Computed values

| Crystal | Space group | System | Method | Result |
|---|---|---|---|---|
| CaGe2O5 | P-1 | (110) surface, ending in 2 O over O | DFT (r2SCAN) | vertical relaxation of surface oxygen (negative towards the centre of the slab) -0.15 Å |
| A-type lanthana | - | substitutional molybdenum on the lanthanum site | DD-RSH-CAM | (3+/4+) level relative to the valence band maximum 1.59 eV; (3+/4+) level's depth below the conduction band minimum 4.70 eV; (2+/3+) level relative to the valence band maximum 2.78 eV; (2+/3+) level's depth below the conduction band minimum 3.52 eV; (1+/2+) level relative to the valence band maximum 3.73 eV; (1+/2+) level's depth below the conduction band minimum 2.56 eV |